formula	symmetry	system	theory	remark	zero-phonon energy for hole capture at a centre of charge 0 [eV]	dFC (hole capture, initial charge state 0) [eV]	average phonon energy ⟨ħω⟩ for hole trapping at a defect of charge 0 [meV]	lower bound on the Huang–Rhys factor S for hole capture in charge state 0	classical nonradiative hole-trapping barrier (defect charge 0 before capture) [eV]	peak emission energy Eem for hole capture at charge 0 (if radiative) [eV]
Zn₄SeS₃	P-43m, no. 215	yttrium dopant on a zinc site (YZn), atomically ordered alloy	DD-RSH-CAM	a charge may not be stable; this method missed its lab check on levels	3.46	0.73	26	28.0	2.56	2.73